gaseous SCl2, name: sulfur dichloride by PBE0-D3(BJ)//ωB97X-D3(BJ) (remark: this method's mean absolute error is over its lab check's limit) → EA_ad 2.11 eV
amorphous Si2N2O with 1.7 NH2, 3.4 OH and 3.4 NH per nm², HfCl4 adsorbed on a full inhibitor layer of (dimethylamino)trimethylsilane (bound by SiMe3(NMe2) + H* → SiC3H9* + C2H7N; 2.5 per nm²), less one molecule per cell,, 1.18 nm² cell by r²SCAN+rVV10 (remark: one patch of a glass that a learned potential made; the slab has a lower form) → shortest distance from the molecule's Cl to the surface's H 2.47 angstrom, closest Hf···C contact, Hf of the molecule to C of an inhibitor 2.79 angstrom, shortest distance from the molecule's Hf to the surface's O 2.26 angstrom, h(Hf) of the precursor above the uppermost heavy atom of the unperturbed layer -1.1 angstrom, net molecular charge in the adsorbed state (Bader partitioning) -0.10 e
amorphous In-Ga mixed oxide with a molar In-to-Ga ratio of 1:1, O atom (bonded to 1 In and 2 Ga; 2.73 Å from the defect) at an O vacancy (charge +2; the missing O was bonded to 3 In and 1 Ga; nearest metals Ga at 2.0 Å, In at 2.3 Å, In at 2.5 Å, In at 2.7 Å and In at 3.3 Å) by LAK on r²SCAN geometries (remark: such values missed their lab check; a learned potential made the glass) → nuclear quadrupole coupling constant C_Q of ¹⁷O 3.85 MHz
amorphous In-Ga-Zn oxide (In:Ga:Zn = 1:4:1), O atom (bonded to 1 In and 2 Ga; 2.59 Å from the defect) at an O vacancy holding one H (charge +1; as H on metal; the missing O was bonded to 3 Ga; nearest metals Ga at 1.8 Å, Ga at 2.3 Å, Ga at 2.8 Å, Ga at 3.0 Å and Ga at 3.1 Å) by LAK on r²SCAN geometries (remark: such values missed their lab check; a learned potential made the glass) → nuclear quadrupole coupling constant C_Q of ¹⁷O 6.16 MHz
hexagonal ruthenium metal (Ru) (No. 194), Ti_Ru–Ti_Ru defect pair, 96-site supercell, 2.83 Å apart, on lattice sites 2.71 Å apart, sharing 4 host neighbours by DFT-r2SCAN → change in relaxation volume upon pair formation 0.3 Å3, maximum displacement d_max of the host atoms 0.04 angstrom, Bader charge on Ti 1.39 e, d_min(Ti-Ru) 2.63 angstrom, distance of the titanium atom from its nominal lattice position 0.06 angstrom
AlN (P63mc), wurtzite structure, in tension along [2-1-10], other stresses relaxed by DFT-r2SCAN → deformation energy ΔE at 1% strain in tension 1.1 meV/atom, deformation energy ΔE at 2.5% strain in tension 6.7 meV/atom, deformation energy ΔE at 5% strain in tension 25.7 meV/atom, deformation energy ΔE at 7.5% strain in tension 55.0 meV/atom, deformation energy ΔE at 10% strain in tension 93.0 meV/atom, deformation energy ΔE at 12.5% strain in tension 137.9 meV/atom
substrate-free HfO2 film with a thickness of 8 cation layers, cut parallel to the (101) plane of the polar Pca21 crystal, polar axis c, 1×2 cell, with 1 × (O²⁻ added on the positive face and O²⁻ taken off on the negative face) per 73 Å² cell by r²SCAN+rVV10 (remark: not checked against measurements) → surface energy γ (mean of both faces) 2.2 J/m², excess energy over the monoclinic bulk crystal (space group P21/c) 660.5 meV per cation, relative energy of the parent bulk polymorph, referenced to bulk monoclinic P21/c 44.8 meV per cation, per-pair energy of adding charges to the surfaces of the bare film (negative means energetically favourable) -1.831 eV, vacuum level difference between the polar faces (positive minus negative) 0.63 eV, shift in bulk-based ionization potential from the bare-slab value (averaged over both surfaces) 0.09 eV
P21/c polymorph of HfO2 with an overall cation-site Y occupancy of 12.5%, a compensating O-site vacancy fraction of 3.12% and the dopants ordered to fill contiguous cation planes one at a time, perpendicular to the polar polymorph's c axis, stress-free, Hf28Y4O62 cell by r²SCAN+rVV10 → ⟨ε^S⟩, static relative permittivity 18.3, lowest eigenvalue of the clamped static dielectric tensor 15.9, intermediate principal clamped static permittivity ε^S 18.4, ε_max^S (static, largest principal value) 20.6
substrate-free Hf0.5Zr0.5O2 film with a thickness of 3 cation layers, cut parallel to the (111) plane of the polar Pca21 crystal, polar axis c, Hf and Zr in alternate planes, with 4 × (O replaced by 2 F) on each face per 45 Å² cell by r²SCAN on r²SCAN+rVV10 geometries (remark: not checked against measurements; it may have no barrier to the lower form; only metastable) → vacuum level difference between the polar faces (positive minus negative) 0.17 eV
gaseous Se(OSiMe3)2 by PBE0-D3(BJ) → r(Se-O) between the central atom and the ligand 1.777 angstrom, central Se atomic charge from intrinsic atomic orbitals 0.68 e, QTAIM charge on the central Se 0.98 e
[La(NH3)(H2O)7]³⁺ in aqueous solution, square antiprismatic, singlet by ωB97M-V/SMD//B3LYP-D4 with 12 explicit outer waters → Σq_IAO(outer H2O) 0.65 e
reaction Ni(EtCp)* + H* → Ni* + EtCpH* on Ni/Si-terminated NiSi(111), EtCpH: 1-ethylcyclopentadiene by harmonic transition-state theory on optB88-vdW//rev-vdW-DF2 (remark: the same calculation in rev-vdW-DF2 missed its lab check on barriers; the saddle is only one stage's, and another may be higher; DFT didn't follow the whole path) → log10(k_f/s⁻¹) at 200 °C, per site at unit coverages -8.7, log10(k_f/s⁻¹) at 300 °C, per site at unit coverages -4.8, log10(k_f/s⁻¹) at 400 °C, per site at unit coverages -2.0, log10 of the backward rate constant in site⁻¹ s⁻¹ at 300 °C and unit coverages -0.3
hexagonal vanadium mononitride (VN) (No. 187), H_i migration by DFT-r2SCAN (remark: not checked against measurements) → activation energy for migration along [001] neglecting zero-point energy 0.94 eV, ZPE-corrected diffusion barrier along [001] 0.83 eV
rutile-phase TiO2 containing 2 Gd in place of Ti and 1 vacant O site per 12 formula units, lowest arrangement found, stress-free, space group P1 by DFT-PBEsol (remark: not checked against measurements; the rutile cell is partly reconstructed; the rutile cell can't hold a distortion that may lower it) → lowest zone-center optical phonon frequency of the 35-atom cell without LO-TO splitting 40 cm⁻¹, highest optic-mode wavenumber at the Brillouin-zone centre (cell of 35 atoms, LO–TO splitting omitted) 827 cm⁻¹
clean (111) surface of copper, reaction RuO4 → RuO4* (between the inhibitors) at a full inhibitor layer of butanoic acid (bound by nPrCOOH → C4H7O2* + ½ H2; 6.1 per nm²), less one molecule per cell,, 1.48 nm² cell, gas at 10 Pa by transition-state theory on r²SCAN+rVV10 (remark: not checked against measurements; from a constrained structure, not a true saddle; the inhibitors move aside, over an unknown barrier; the top may be a constrained point on the way into the layer; with estimated vibrations) → log10 of the rate constant of the reverse reaction in s⁻¹ at 250 °C -11.7, lg of the reactive collision probability at the surface at 250 °C 0.0
nitrided SiO2 on Si(001), O atom (bonded to 2 Si at 1.63 to 1.64 Å with an angle of 152°; 1.6 Å from the defect's centre; 5.5 Å into the amorphous SiO2 from the interface) at a Si dangling bond (backed by three O) (charge 0; spin moment 1 μB; 5.9 Å into the amorphous SiO2 from the interface) in a stack by HSE06 ΔSCF (remark: atoms' shifts narrowly missed their lab check; one small model of the interface; the mean of any spin-split line) → O 1s chemical shift relative to the same atom in the absence of the defect -0.13 eV